Relaxed structures from a DFT study of InSb (F-43m); in shear on (111) along [11-2]

They can include metastable forms, forms that only their symmetry keeps from distorting, and reference structures, such as a clean host or a free molecule. Many lattices were held, and may come from another functional.

The crystal (InSb), relaxed in r2SCAN with its shear strain held at 1.4% and its other strains free:
{"group": "Cm", "cell": {"a": 7.996, "b": 4.644, "c": 4.666, "beta": 125.51}, "sites": [["In", "2a", 0.4995, 0.5, 0.9991], ["Sb", "2a", 0.2505, 0.5, 0.2509]]}

The crystal (InSb), relaxed in r2SCAN with its shear strain held at 3.5% and its other strains free:
{"group": "Cm", "cell": {"a": 7.945, "b": 4.66, "c": 4.708, "beta": 125.98}, "sites": [["In", "2a", 0.4992, 0.5, 0.9984], ["Sb", "2a", 0.2508, 0.5, 0.2516]]}

The crystal (InSb), relaxed in r2SCAN with its shear strain held at 7% and its other strains free:
{"group": "Cm", "cell": {"a": 7.866, "b": 4.685, "c": 4.777, "beta": 126.85}, "sites": [["In", "2a", 0.4983, 0.5, 0.9973], ["Sb", "2a", 0.2517, 0.5, 0.2527]]}

The crystal (InSb), relaxed in r2SCAN with its shear strain held at 10.5% and its other strains free:
{"group": "Cm", "cell": {"a": 7.795, "b": 4.71, "c": 4.848, "beta": 127.79}, "sites": [["In", "2a", 0.4974, 0.5, 0.9962], ["Sb", "2a", 0.2526, 0.5, 0.2538]]}

The crystal (InSb), relaxed in r2SCAN with its shear strain held at 14% and its other strains free:
{"group": "Cm", "cell": {"a": 7.731, "b": 4.736, "c": 4.919, "beta": 128.81}, "sites": [["In", "2a", 0.4964, 0.5, 0.9953], ["Sb", "2a", 0.2536, 0.5, 0.2547]]}

The crystal (InSb), relaxed in r2SCAN with its shear strain held at 17.5% and its other strains free:
{"group": "Cm", "cell": {"a": 7.676, "b": 4.763, "c": 4.989, "beta": 129.9}, "sites": [["In", "2a", 0.4954, 0.5, 0.9944], ["Sb", "2a", 0.2546, 0.5, 0.2556]]}

The crystal (InSb), relaxed in r2SCAN with its shear strain held at 21% and its other strains free:
{"group": "Cm", "cell": {"a": 7.624, "b": 4.788, "c": 5.059, "beta": 131.0}, "sites": [["In", "2a", 0.4942, 0.5, 0.9933], ["Sb", "2a", 0.2558, 0.5, 0.2567]]}

The crystal (InSb), relaxed in r2SCAN with its shear strain held at 24.5% and its other strains free:
{"group": "Cm", "cell": {"a": 7.579, "b": 4.813, "c": 5.129, "beta": 132.15}, "sites": [["In", "2a", 0.4928, 0.5, 0.9921], ["Sb", "2a", 0.2572, 0.5, 0.2579]]}

The crystal (InSb), relaxed in r2SCAN with its shear strain held at 28% and its other strains free:
{"group": "Cm", "cell": {"a": 7.537, "b": 4.837, "c": 5.197, "beta": 133.32}, "sites": [["In", "2a", 0.4912, 0.5, 0.9908], ["Sb", "2a", 0.2588, 0.5, 0.2592]]}

The crystal (InSb), relaxed in r2SCAN with its shear strain held at 35% and its other strains free:
{"group": "Cm", "cell": {"a": 7.442, "b": 4.881, "c": 5.208, "beta": 134.28}, "sites": [["In", "2a", 0.0001, 0, 0.0132], ["Sb", "2a", 0.4999, 0, 0.7368]]}

The crystal (InSb), relaxed in r2SCAN with its shear strain held at 31.5% and its other strains free:
{"group": "Cm", "cell": {"a": 7.498, "b": 4.856, "c": 5.264, "beta": 134.51}, "sites": [["In", "2a", 0.4891, 0.5, 0.9889], ["Sb", "2a", 0.2609, 0.5, 0.2611]]}

The crystal (InSb), relaxed in r2SCAN with its shear strain held at 38.5% and its other strains free:
{"group": "Cm", "cell": {"a": 7.384, "b": 4.891, "c": 5.076, "beta": 133.06}, "sites": [["In", "2a", 0.0006, 0, 0.0169], ["Sb", "2a", 0.4994, 0, 0.7331]]}

The crystal (InSb), relaxed in PBEsol with its shear strain held at 1.4% and its other strains free:
{"group": "Cm", "cell": {"a": 7.946, "b": 4.617, "c": 4.636, "beta": 125.53}, "sites": [["In", "2a", 0.4996, 0.5, 0.9993], ["Sb", "2a", 0.2504, 0.5, 0.2507]]}

The crystal (InSb), relaxed in PBEsol with its shear strain held at 3.5% and its other strains free:
{"group": "Cm", "cell": {"a": 7.895, "b": 4.632, "c": 4.678, "beta": 125.98}, "sites": [["In", "2a", 0.4992, 0.5, 0.9984], ["Sb", "2a", 0.2508, 0.5, 0.2516]]}

The crystal (InSb), relaxed in PBEsol with its shear strain held at 7% and its other strains free:
{"group": "Cm", "cell": {"a": 7.816, "b": 4.657, "c": 4.747, "beta": 126.85}, "sites": [["In", "2a", 0.4983, 0.5, 0.9972], ["Sb", "2a", 0.2517, 0.5, 0.2528]]}

The crystal (InSb), relaxed in PBEsol with its shear strain held at 10.5% and its other strains free:
{"group": "Cm", "cell": {"a": 7.745, "b": 4.682, "c": 4.817, "beta": 127.79}, "sites": [["In", "2a", 0.4973, 0.5, 0.996], ["Sb", "2a", 0.2527, 0.5, 0.254]]}

The crystal (InSb), relaxed in PBEsol with its shear strain held at 14% and its other strains free:
{"group": "Cm", "cell": {"a": 7.681, "b": 4.709, "c": 4.887, "beta": 128.81}, "sites": [["In", "2a", 0.4963, 0.5, 0.995], ["Sb", "2a", 0.2537, 0.5, 0.255]]}

The crystal (InSb), relaxed in PBEsol with its shear strain held at 17.5% and its other strains free:
{"group": "Cm", "cell": {"a": 7.626, "b": 4.735, "c": 4.956, "beta": 129.91}, "sites": [["In", "2a", 0.4951, 0.5, 0.994], ["Sb", "2a", 0.2549, 0.5, 0.256]]}

The crystal (InSb), relaxed in PBEsol with its shear strain held at 21% and its other strains free:
{"group": "Cm", "cell": {"a": 7.572, "b": 4.762, "c": 5.024, "beta": 131.03}, "sites": [["In", "2a", 0.4938, 0.5, 0.9929], ["Sb", "2a", 0.2562, 0.5, 0.2571]]}

The crystal (InSb), relaxed in PBEsol with its shear strain held at 28% and its other strains free:
{"group": "Cm", "cell": {"a": 7.473, "b": 4.811, "c": 5.155, "beta": 133.35}, "sites": [["In", "2a", 0.4904, 0.5, 0.99], ["Sb", "2a", 0.2596, 0.5, 0.26]]}

The crystal (InSb), relaxed in PBEsol with its shear strain held at 31.5% and its other strains free:
{"group": "Cm", "cell": {"a": 7.429, "b": 4.831, "c": 5.218, "beta": 134.54}, "sites": [["In", "2a", 0.4881, 0.5, 0.988], ["Sb", "2a", 0.2619, 0.5, 0.262]]}

The crystal (InSb), relaxed in PBEsol with its shear strain held at 24.5% and its other strains free:
{"group": "Cm", "cell": {"a": 7.521, "b": 4.788, "c": 5.09, "beta": 132.17}, "sites": [["In", "2a", 0.4924, 0.5, 0.9917], ["Sb", "2a", 0.2576, 0.5, 0.2583]]}

The crystal (InSb), relaxed in RPBE with its shear strain held at 1.4% and its other strains free:
{"group": "Cm", "cell": {"a": 8.189, "b": 4.756, "c": 4.778, "beta": 125.51}, "sites": [["In", "2a", 0.4996, 0.5, 0.9992], ["Sb", "2a", 0.2504, 0.5, 0.2508]]}

The crystal (InSb), relaxed in RPBE with its shear strain held at 3.5% and its other strains free:
{"group": "Cm", "cell": {"a": 8.136, "b": 4.772, "c": 4.821, "beta": 125.97}, "sites": [["In", "2a", 0.4992, 0.5, 0.9985], ["Sb", "2a", 0.2508, 0.5, 0.2515]]}

The crystal (InSb), relaxed in RPBE with its shear strain held at 7% and its other strains free:
{"group": "Cm", "cell": {"a": 8.056, "b": 4.796, "c": 4.894, "beta": 126.82}, "sites": [["In", "2a", 0.4984, 0.5, 0.9975], ["Sb", "2a", 0.2516, 0.5, 0.2525]]}

The crystal (InSb), relaxed in RPBE with its shear strain held at 10.5% and its other strains free:
{"group": "Cm", "cell": {"a": 7.985, "b": 4.821, "c": 4.967, "beta": 127.75}, "sites": [["In", "2a", 0.4976, 0.5, 0.9965], ["Sb", "2a", 0.2524, 0.5, 0.2535]]}

The crystal (InSb), relaxed in RPBE with its shear strain held at 14% and its other strains free:
{"group": "Cm", "cell": {"a": 7.924, "b": 4.846, "c": 5.042, "beta": 128.78}, "sites": [["In", "2a", 0.4966, 0.5, 0.9955], ["Sb", "2a", 0.2534, 0.5, 0.2545]]}

The crystal (InSb), relaxed in RPBE with its shear strain held at 17.5% and its other strains free:
{"group": "Cm", "cell": {"a": 7.867, "b": 4.871, "c": 5.115, "beta": 129.84}, "sites": [["In", "2a", 0.4955, 0.5, 0.9945], ["Sb", "2a", 0.2545, 0.5, 0.2555]]}

The crystal (InSb), relaxed in RPBE with its shear strain held at 21% and its other strains free:
{"group": "Cm", "cell": {"a": 7.818, "b": 4.896, "c": 5.188, "beta": 130.96}, "sites": [["In", "2a", 0.4943, 0.5, 0.9935], ["Sb", "2a", 0.2557, 0.5, 0.2565]]}

The crystal (InSb), relaxed in RPBE with its shear strain held at 24.5% and its other strains free:
{"group": "Cm", "cell": {"a": 7.772, "b": 4.921, "c": 5.26, "beta": 132.1}, "sites": [["In", "2a", 0.493, 0.5, 0.9923], ["Sb", "2a", 0.257, 0.5, 0.2577]]}

The crystal (InSb), relaxed in RPBE with its shear strain held at 28% and its other strains free:
{"group": "Cm", "cell": {"a": 7.733, "b": 4.945, "c": 5.332, "beta": 133.28}, "sites": [["In", "2a", 0.4915, 0.5, 0.9911], ["Sb", "2a", 0.2585, 0.5, 0.2589]]}

The crystal (InSb), relaxed in RPBE with its shear strain held at 35% and its other strains free:
{"group": "Cm", "cell": {"a": 7.644, "b": 4.983, "c": 5.353, "beta": 134.3}, "sites": [["In", "2a", 0.0002, 0, 0.0131], ["Sb", "2a", 0.4998, 0, 0.7369]]}

The crystal (InSb), relaxed in RPBE with its shear strain held at 38.5% and its other strains free:
{"group": "Cm", "cell": {"a": 7.572, "b": 5.001, "c": 5.21, "beta": 133.04}, "sites": [["In", "2a", 0.0006, 0, 0.0163], ["Sb", "2a", 0.4994, 0, 0.7337]]}

The crystal (InSb), relaxed in RPBE with its shear strain held at 31.5% and its other strains free:
{"group": "Cm", "cell": {"a": 7.698, "b": 4.963, "c": 5.403, "beta": 134.46}, "sites": [["In", "2a", 0.4895, 0.5, 0.9894], ["Sb", "2a", 0.2605, 0.5, 0.2606]]}
